Formula & Symmetry & Method & Result \\
\hline
HgAs$_{2}$S$_{4}$ & C2 & HSE & calculated E$_{g}$ (direct) 2.68 eV; calculated band gap with SOC 2.58 eV \\
Nb$_{2}$Cu$_{3}$N$_{3}$S & Amm2 & r²SCAN+rVV10 & volume per atom 11.4 Å3/atom \\
AlZnMn$_{6}$Nb$_{4}$ & P$\bar{3}$m1 & r²SCAN & calculated energy band gap 0.00 eV \\
RuFe$_{3}$Sr$_{2}$Si$_{4}$ & P1 & r²SCAN & maximum local magnetic moment 2.51 μB; spontaneous magnetization 0.00 T; modulus of the electron spin polarization P(E$_{F}$) 0.00 % \\
Hg$_{4}$NaSbTe$_{3}$ & P$\bar{4}$3m & r²SCAN & bulk modulus B$_{0}$ 37 GPa \\
MoBr$_{3}$ & R$\bar{3}$c & HSE06+D3 & maximum local magnetic moment 2.09 μB; spontaneous magnetization 0.00 T; E(lowest non-FM order) − E(FM) -23 meV per magnetic atom \\
NbSn$_{2}$Te$_{6}$ & P1 & r²SCAN+rVV10 & volume per atom 30.9 Å3/atom \\
Nb2InSn2 & Pmma & the learned potential PET-MAD, at its own relaxed structure and not DFT's & MLIP-relaxed volume 21.78 Å3/atom; MLFF-predicted E$_{form}$ after MLFF relaxation 0.050 eV/atom; machine-learned force field energy above the hull of competing phases at MLFF-optimised geometries 205 meV atom⁻¹ \\